Computed values

1. NaCu2(SeO4)2(OH)2 [C2/m]: r2SCAN enthalpy of formation -0.90 eV per atom
2. BaRuO4F [P-1]: HSE06 calculated band-gap energy 1.79 eV
3. Mn2Rh3In [Cmmm]: r2SCAN with spin–orbit coupling magnetocrystalline anisotropy constant 0.14 MJ/m³, E_MCA 0.039 meV per magnetic atom
4. Mn5Se8 [P-3m1]: r2SCAN with spin–orbit coupling magnetocrystalline anisotropy constant 0.083 MJ/m³, E_MCA 0.029 meV per magnetic atom, magnetic anisotropy field HK 0.26 T, hardness parameter κ 0.41, upper bound on (BH)_max 110 kJ/m³
5. Y3Mg3RhCuAu [P-6]: r2SCAN electric field gradient Vzz at Au 17.5 ×10²¹ V/m², ηQ(Au) 0.00, Au quadrupolar coupling magnitude 232 MHz, highest Au NQR frequency 116 MHz
6. Sc2Fe2In [C2/m]: r2SCAN with spin–orbit coupling magnetocrystalline anisotropy constant 0.38 MJ/m³, E_MCA 0.11 meV per magnetic atom
7. Y6OsI10 [P-1]: r2SCAN+rVV10 electric field gradient Vzz at Os 103 ×10²¹ V/m², ηQ(Os) 0.03, Os quadrupolar coupling magnitude 2140 MHz, highest Os NQR frequency 1070 MHz
8. YAlO3 [R-3c]: r2SCAN e⁻ polaron eff. mass 3.2 m_0
9. CuCoZrS4 [Imma]: HSE06 with spin–orbit coupling σa/τ (undoped, 600 K) 0.0019 ×10¹⁸ per Ω m s, σa/τ (undoped, 900 K) 0.063 ×10¹⁸ per Ω m s, undoped electrical conductivity over relaxation time along the b axis at 600 K 0.0015 ×10¹⁸ per Ω m s, undoped electrical conductivity over relaxation time along the b axis at 900 K 0.048 ×10¹⁸ per Ω m s, σc/τ (undoped, 600 K) 0.00061 ×10¹⁸ per Ω m s, σc/τ (undoped, 900 K) 0.024 ×10¹⁸ per Ω m s
10. I-42m Zr3GeO8(001) on I-42d SiO2(110): r2SCAN+rVV10 with HSE06 band edges barrier height for holes going from Zr3GeO8 to SiO2 0.59 eV, barrier height for electrons going from SiO2 to Zr3GeO8 -1.52 eV
11. Cu2CdGeSe3S [Cm]: r2SCAN rms vibrational amplitude of copper along a single axis at T = 298 K 0.136 Å, rms vibrational amplitude of cadmium along a single axis at T = 298 K 0.128 Å, rms vibrational amplitude of germanium along a single axis at T = 298 K 0.093 Å, rms vibrational amplitude of selenium along a single axis at T = 298 K 0.103 Å, rms vibrational amplitude of sulfur along a single axis at T = 298 K 0.102 Å
12. monoclinic SrNb2O6(010) on a tetragonal BiOF(001) substrate: r2SCAN+rVV10 with HSE06 band edges (remark: this method missed its lab check) barrier height for holes going from SrNb2O6 to BiOF 0.08 eV, barrier height for electrons going from BiOF to SrNb2O6 0.50 eV
13. Co3FeO8 [Cc]: r2SCAN+U rms vibrational amplitude of cobalt along a single axis at T = 298 K 0.058 Å, rms vibrational amplitude of iron along a single axis at T = 298 K 0.064 Å, rms vibrational amplitude of oxygen along a single axis at T = 298 K 0.072 Å
14. MnCo [P4/nmm]: r2SCAN smallest cobalt–cobalt separation d_min 2.42 Å, dNN(Mn–Co) 2.55 Å
15. Au2RuBr6 [C2/c], 197Au Mössbauer spectrum: r2SCAN+rVV10 quadrupolar splitting for Au -3.10 mm/s, electric field gradient Vzz at Au -28.9 ×10²¹ V/m², ηQ(Au) 0.23
16. RhPtSn2 [P-3m1]: r2SCAN visible light transmittance of a 10 nm film 37 %
17. Hf2Ni [I4/mcm]: r2SCAN ħω of the lowest plasmon 9.03 eV
18. Li2NbO3 [P-1]: r2SCAN mean Bader basin volume V_Bader of Li 2.9 Å^3, mean Bader basin volume V_Bader of Nb 10.1 Å^3, mean Bader basin volume V_Bader of O 13.5 Å^3
19. ordered Sr0.25Ca0.75O [Pm-3m], Fe_Ca: r2SCAN with HSE06 band edges 0–0 transition energy for hole capture starting from charge state 0 2.57 eV, structural relaxation energy after a defect of charge 0 captures a hole 1.33 eV, ⟨ħω⟩ (h⁺ capture, initial q = 0) 43 meV, Huang–Rhys factor S (lower bound, hole capture, q = 0) 31.1, classical nonradiative hole-trapping barrier (defect charge 0 before capture) 0.29 eV, vertical emission energy for radiative hole capture by the 0 state 1.24 eV
20. NiZr2S4 [Cm]: GW (G0W0 from HSE06) calculated band-gap energy 0.62 eV
21. Np3S5 [Pnma]: r2SCAN mean Bader basin volume V_Bader of Np 19.7 Å^3, mean Bader basin volume V_Bader of S 24.1 Å^3
22. Ni6In2C [P4/mmm]: r2SCAN elastic constant C44 65.7 GPa
23. TaCo3Ga2 [P4/mmm]: r2SCAN with spin–orbit coupling magnetocrystalline anisotropy constant 0.36 MJ/m³, E_MCA 0.056 meV per magnetic atom
24. In4Sn3 [R-3m]: r2SCAN distance to the convex hull 85 meV/atom
25. LiYbAlF6 [P-31c]: GW (G0W0 from HSE06) calculated band-gap energy 6.44 eV
26. Sr2CaO3 [P-3m1], Eu_Ca, in the growth limit that most favours this defect: r2SCAN with HSE06 band edges defect formation energy with EF halfway between the VBM and CBM -0.57 eV
27. Mg2FeIrO6 [R3]: r2SCAN+U rms vibrational amplitude of magnesium along a single axis at T = 0 K 0.049 Å, rms vibrational amplitude of iron along a single axis at T = 0 K 0.039 Å, rms vibrational amplitude of iridium along a single axis at T = 0 K 0.025 Å, rms vibrational amplitude of oxygen along a single axis at T = 0 K 0.053 Å
28. CaScO(AsO4) [C2/c], valence-band holes: HSE06 with spin–orbit coupling Seebeck coefficient (1e+18 cm⁻³ doping, 600 K) 796 μV K⁻¹, Seebeck coefficient (1e+19 cm⁻³ doping, 600 K) 597 μV K⁻¹, Seebeck coefficient (1e+20 cm⁻³ doping, 600 K) 399 μV K⁻¹, Seebeck coefficient (1e+21 cm⁻³ doping, 600 K) 204 μV K⁻¹
29. BaAuIn [P-6m2], 197Au Mössbauer spectrum: r2SCAN quadrupolar splitting for Au 3.86 mm/s, electric field gradient Vzz at Au 36.4 ×10²¹ V/m², ηQ(Au) 0.00
30. ZrCl3 [P63/mcm]: revPBE+D3 magnetic moment per atom 0.00 μB/atom
31. ilmenite-type CuVO3 [R-3], vanadium-on-Cu antisite, in the growth limit that most favours this defect: r2SCAN with HSE06 band edges (remark: further charges may be stable) defect formation energy with EF halfway between the VBM and CBM 0.53 eV
32. SrAuSbSe3 [P21/m]: r2SCAN+rVV10 electric field gradient Vzz at Au 30.2 ×10²¹ V/m², ηQ(Au) 0.30